Calculated properties

crystal  space group  system  functional  remark  result
a-InGaZnO4 at a low density of 4.75 g/cm³  -  Ga atom (neighbours O at 1.81, 1.82 and 1.84 Å; nearest metal In at 3.03 Å; 2.0 Å from the defect) at an O vacancy (charge +1; the missing O was bonded to 2 In and 1 Ga; nearest metals In at 1.8 Å, Ga at 2.0 Å, Zn at 3.0 Å, In at 3.1 Å and Ga at 3.4 Å)  LAK on r²SCAN geometries  a learned potential made the glass; this form is never the stable one in HSE06  s-projected atomic spin population (PAW sphere) 0.039 electrons; p-electron spin moment of the atom within its PAW sphere 0.070 electrons; local d spin magnetization in the PAW sphere 0.014 electrons
quartz (SiO2)  No. 154  F-for-O substitution adjacent to F at an interstitial site, charge 0, C1 symmetry, atom: the defect's F with the shorter distance to its nearest Si, with 1 Si as neighbours  r2SCAN  -  largest eigenvalue of the on-site force-constant matrix (all other atoms held fixed) 39.1 eV/Å²; on-site force constant along the intermediate principal axis (all other atoms fixed) 5.59 eV/Å²; smallest eigenvalue of the on-site force-constant matrix with all other atoms held fixed 4.29 eV/Å²